First-principles data

Calculations on C replacing N (next to 4 In) in AlGaIn4N6 [R3] (1 in 12) with PBEsol (remark: doubtful) yield a net spin moment of the cell of 0.151 μB and a largest spin moment on one atom of 0.052 μB.
With AM05, we obtain for a neutral Hg vacancy defect (site 1 of 2) in ZnHg2Se3 [P3m1] (24-atom cell) (remark: doubtful: the moment doesn't fit the electron count, so bands are partly filled on this k-mesh) a net spin moment of the cell of 0.743 μB and a largest spin moment on one atom of 0.087 μB.
Calculations on Hg substituting for Al in CoAlF6 [R-3] (1 in 4) with r2SCAN (remark: doubtful: the smearing may have much effect on the result) yield a net spin moment of the cell of 16.83 μB.
With r2SCAN, we obtain for Mo replacing Cr in CrPO5 [Cc] (1 in 4) a net spin moment of the cell of 4 μB and a largest spin moment on one atom of 1.606 μB.